Calculated properties

Crystal  Space group  System  Method  Remark  top zone-centre optical mode [cm⁻¹]
Mo<sub>2</sub>CrTa<sub>3</sub>  No. 123  -  r²SCAN  without LO-TO splitting  269
anti-CdI2-type dititanium monoxide  No. 164  +2% uniaxial strain along [1-100], other dimensions held  HSE  without LO-TO splitting  491
La<sub>2</sub>Ge<sub>2</sub>Se  No. 166  on the lattice of La2Ge2Te  r²SCAN  without LO-TO splitting  148
Na2PtS2  Immm  -  PET-OMAD-S (machine-learned potential)  without LO-TO splitting  352